We ran r²SCAN on cubic CuNi2O4 (space group Fd-3m, no. 227) and found that its cell volume per atom is 9.5 Å³ per atom.
We ran r2SCAN+rVV10 on the (100) surface of TlSeS (space group C2) (remark: perhaps lowered by a distortion) and found that its specific surface energy is 0.32 J/m^2.
When orthorhombic Mn2Fe3Al (space group Cmmm, no. 65) is calculated with r²SCAN, the formation enthalpy is -0.08 eV atom⁻¹.
When tetragonal Zr4Cr4Si7 (space group I4/mmm, no. 139) is calculated with r²SCAN, the formation enthalpy is -0.60 eV atom⁻¹.
When L10 FePd (space group P4/mmm) is calculated with r²SCAN, the bulk modulus is 179 GPa.
When tetragonal CaSn3Te4 (space group P4/mmm, no. 123) (anion: Te) is calculated with r2SCAN+rVV10, the ΔE_rxn for hydrolytic decomposition yielding H2Te is 0.04 eV per H₂O.
We ran r²SCAN on Cu4P3Se4 (space group P-1) and found that its theoretical VBM–CBM gap is 1.07 eV.
We ran diffusion Monte Carlo on cohesion (with LDA's fixed nodes, against r2SCAN) on tetragonal KMgAs (space group P4/nmm, no. 129) and found that its diffusion Monte Carlo correction to the cohesive energy is -0.05 eV atom⁻¹.
When a spinel CdCr2S4(110) slab (space group Fd-3m, no. 227) is calculated with r²SCAN (remark: may be polar), the specific surface energy is 0.96 J/m^2.
When monoclinic AgO (space group P2_1/c, no. 14) is calculated with r²SCAN, the bulk modulus is 76 GPa.
When orthorhombic Ba2OBr2 (space group Ibam, no. 72) is calculated with r²SCAN, the D_calc is 4.71 g/cm³, the signed distance to the hull of all other phases (positive above) is -37 meV per atom and the cohesive energy is 4.64 eV atom⁻¹.
When 6H-Ba3Cr2MoO9 is calculated with PBEsol+DMFT at 600 K, the relative DMFT spectral weight of the magnetic ions at the poorer gap edge (taken as 0 for no gap or a gap set by a wide band) is 5 %.
We ran isotropic Eliashberg theory in r2SCAN on monoclinic TiNb2C2 (space group C2/c, no. 15) and found that its T_c (iso. Eliashberg, r2SCAN) is 5.4 K.
We ran r2SCAN+U on monoclinic KNiSbO4 (space group Cm, no. 8) and found that its D_calc is 4.66 g/cm³ and its signed distance to the hull of all other phases (positive above) is 38 meV per atom.
We ran PBEsol+DMFT at 600 K with no U on the anions, paramagnetic on MnGeO3 ilmenite (double counting: following, bands: pbesol, kelvin: 600) and found that its paramagnetic DMFT band gap is 2.24 eV, its DMFT long-time local moment along one axis in the paramagnetic state, maximum over sites is 4.80 Bohr magnetons and its largest unscreened (instantaneous) local moment along one axis within DMFT is 4.82 Bohr magnetons.
We ran PBEsol against the same mixture relaxed again on orthorhombic Ti3ZnN (space group Cmcm, no. 63) (compare: mixture) and found that its ΔE vs. competing-phase mixture (PBEsol) is -32 meV per atom.
We ran r²SCAN on a rhombohedral Al2Zr5N3(01-15) slab (space group R-3m, no. 166) and found that its workfunction is 3.60 eV.
When the (0001) surface of MnPt2Se6 (space group P-31m) is calculated with r²SCAN, the specific surface energy is 0.04 J/m^2.
When hexagonal LaNiCd (space group P-62m, no. 189) is calculated with PBEsol, the formation enthalpy is -0.33 eV atom⁻¹.
When an orthorhombic TaVNi(013) slab (space group Amm2, no. 38) (nonmagnetic calculation) is calculated with r²SCAN, the specific surface energy is 2.86 J/m^2.
When SrRhSb (space group P21/c) is calculated with r2SCAN+rVV10, the formation enthalpy is -0.86 eV atom⁻¹.
We ran HSE06 on orthorhombic SmBiS3 (space group Pnma, no. 62) (remark: 4f levels left out) and found that its theoretical VBM–CBM gap is 2.27 eV.
We ran HSE06 on ScInSe2 (space group R-3m) and found that its theoretical minimum vertical gap between the valence and conduction bands is 1.45 eV and its theoretical band gap with SOC is 0.45 eV.
When a monoclinic CsAsCl4(11-1) slab (space group P2_1, no. 4) is calculated with r²SCAN, the specific surface energy is 0.08 J/m^2.
We ran r²SCAN on orthorhombic YPtCu (space group Cmcm, no. 63) and found that its cell volume per atom is 18.6 Å³ per atom.
We ran r²SCAN on hexagonal LaPdPt3B (space group P6/mmm, no. 191) and found that its modulus of rigidity is 67.9 GPa and its Young's modulus E is 180 GPa.
When perovskite Mn2CrSbO6 is calculated with r2SCAN+U, the modulus of rigidity is 94 GPa and the Young's modulus E is 243 GPa.
When a tetragonal Cu3AsTe4(102) slab (space group I-42m, no. 121) is calculated with r²SCAN, the specific surface energy is 0.30 J/m^2.
We ran r²SCAN on an orthorhombic Y2SeS2(100) slab (space group Pnma, no. 62) and found that its specific surface energy is 0.57 J/m^2.
We ran r²SCAN on triclinic Cu4Mo5O17 (space group P-1, no. 2) and found that its modulus of rigidity is 33 GPa and its Young's modulus E is 88 GPa.
When tetragonal TaMnPt6 (space group P4/mmm, no. 123) is calculated with r²SCAN, the D_calc is 19.03 g/cm³, the signed distance to the hull of all other phases (positive above) is 12 meV per atom, the cohesive energy is 6.34 eV atom⁻¹ and the DOS at the Fermi level is 0.46 per eV per atom.
When an orthorhombic MnFeB3(170) slab (space group Cmcm, no. 63) is calculated with r²SCAN, the specific surface energy is 2.02 J/m^2.